Simulation summary

Q: What does ωB97M-V//r2SCAN+rVV10 give for the reaction Hf(NMe2)4 → HfC8H24N4(H)* (in which the surface's O-H bond parts, with what it took from the surface in brackets; Hf(NMe2)4 = tetrakis(dimethylamido)hafnium) at a full inhibitor layer of (dimethylamino)dimethyl(3,3,3-trifluoropropyl)silane (bound by SiMe2(C2H4CF3)(NMe2) + H* → SiC5H10F3* + C2H7N; 1.7 per nm²), less one molecule per cell, on amorphous HfO₂ film surface with an areal OH density of 6.7/nm² (supercell area of 1.19 nm²) (remark: not checked against measurements; a product has no bond to the surface, and might desorb; one patch of a glass that a learned potential made)?
A: The ΔE_rxn (separated reactants → adsorbed products) is -1.26 eV.